Simulation summary

formula, symmetry, case, functional, remark, result
InP, F-43m, "Te on P's site at the P core of the 30° Shockley partial, Burgers vector 1/6⟨112⟩, line along ⟨110⟩, glide plane (111), core structure: glide set, with its core atoms paired along the line, one defect per 16.7 Å of line", r2SCAN, "this method missed its lab check in Si; includes the potential of a charged line, which depends on the cell", "binding energy to the dislocation (positive if they attract, charge +1) 0.10 eV"
cadmium(II) telluride, #216, "vacant Te site at the Te-core 30° Shockley partial dislocation, b = (1/6)⟨112⟩, line along ⟨110⟩, gliding on (111), most stable core structure found, 18.5 Å of dislocation line per defect", r2SCAN, "this method missed its lab check in Si; includes the potential of a charged line, which depends on the cell", "binding energy to the dislocation (positive if they attract, charge +2) 1.66 eV"
aluminium antimonide, #216, "substitutional Si on the Sb site at the Al-core 30° Shockley partial, Burgers vector 1/6⟨112⟩, line along ⟨110⟩, glide plane (111), core structure: glide set, with its core atoms paired along the line, one defect per 17.5 Å of line", HSE06 on r2SCAN geometries, "the same calculation in r2SCAN missed its lab check in Si; only the best place tried, as it's hardly bound or is repelled; includes the potential of a charged line, which depends on the cell", "binding energy to the dislocation (positive if they attract, charge -1) -0.06 eV"
wolfram, #229, "Au solute substituting for W at the 71° mixed dislocation with Burgers vector 1/2⟨111⟩, Burgers vector b = 1/2⟨111⟩, ξ = ⟨111⟩, glide on (110), linear defect density of 1 per 8.2 Å", RPBE on PBEsol geometries, the same calculation in r2SCAN missed its lab check, binding energy to the dislocation (positive if they attract) 1.33 eV
germanium, #227, "substitutional Te on the Ge site at the 30° Shockley partial dislocation, Burgers vector 1/6⟨112⟩, line along ⟨110⟩, glide plane (111), core structure: glide set, with its core atoms paired along the line, one defect per 16.1 Å of line", dielectric-dependent r2SCAN hybrid on r2SCAN geometries, the same calculation in r2SCAN missed its lab check in Si; an electronic state is unsure, "binding energy to the dislocation (positive if they attract, Fermi level at mid-gap, charge 0 at the core and +2 in the bulk) 0.75 eV"
gallium monoarsenide, #216, "Ga-site Fe at the As core of the vacancy-type Frank partial dislocation, b = 1/3⟨111⟩, line direction ⟨110⟩, stacking fault on (111), lowest-energy core structure found, one defect per 16.0 Å of dislocation line", HSE06 on r2SCAN geometries, "the same calculation in r2SCAN missed its lab check in Si; includes the potential of a charged line, which depends on the cell", "binding energy to the dislocation (positive if they attract, charge -1) 0.62 eV"
elemental silicon, #227, "S dopant on the Si lattice site at the positive (interstitial) Frank partial, Burgers vector 1/3⟨111⟩, line along ⟨110⟩, fault plane (111), core structure: 5/7 ring, with every atom fourfold, one defect per 15.4 Å of line", r2SCAN, this method missed its lab check, "binding energy to the dislocation (positive if they attract, Fermi level at mid-gap, charge 0 at the core and +1 in the bulk) 1.52 eV; binding energy to the dislocation (positive if they attract, charge +1) 1.49 eV; binding energy to the dislocation (positive if they attract, charge 0) 1.71 eV"
gallium monophosphide, #216, "Te_P substitutional defect in the P core of a pure-edge Lomer dislocation, Burgers vector 1/2⟨110⟩, line along ⟨110⟩, glide plane (001), core structure: 5/7 ring, one defect per 15.4 Å of line", HSE06 on r2SCAN geometries, "the same calculation in r2SCAN missed its lab check in Si; may be much too strong, as the cell's other dislocations add to the shear; includes the potential of a charged line, which depends on the cell; the crystal between the cell's cores is strongly sheared", "binding energy to the dislocation (positive if they attract, Fermi level 1.59 eV above the valence band) 0.68 eV"
aluminium nitride, #186, "Se replacing N at a screw-type threading dislocation with a c-type Burgers vector, b = [0001], u = [0001], lowest-energy core of those found, linear defect density 1/(10.0 Å)", dielectric-dependent r2SCAN hybrid on r2SCAN geometries, the same calculation in r2SCAN missed its lab check in Si, "binding energy to the dislocation (positive if they attract, charge +1) 4.28 eV"
molybdenum, #229, "Os substituting for Mo at a ⟨100⟩ edge dislocation, b = ⟨100⟩, ξ ∥ ⟨011⟩, (011) glide plane, defect repeated periodically every 8.9 Å along the line", RPBE on PBEsol geometries, the same calculation in r2SCAN missed its lab check in other metals, binding energy to the dislocation (positive if they attract) 1.04 eV
gallium(III) antimonide, #216, "Sb-site Ge in the core of the 30° Sb-core Shockley partial, Burgers vector 1/6⟨112⟩, line along ⟨110⟩, glide plane (111), core structure: glide set, with its core atoms paired along the line, one defect per 17.3 Å of line", HSE06 on r2SCAN geometries, "the same calculation in r2SCAN missed its lab check in Si; includes the potential of a charged line, which depends on the cell; an electronic state is unsure", "binding energy to the dislocation (positive if they attract, charge -1) 0.29 eV"
zinc monoxide, #186, "aluminum on the zinc sublattice at a threading mixed dislocation with b = 1/3⟨11-23⟩, 1/3⟨11-23⟩ dislocation on (1-100), line parallel to [0001], energetically preferred core among those found, defect–defect distance along the line 10.4 Å", r2SCAN, "this method missed its lab check in Si; the core shifts or is rebuilt, so it depends on the defects' spacing; may not be converged with the cell's size", "binding energy to the dislocation (positive if they attract, charge +1) 0.42 eV"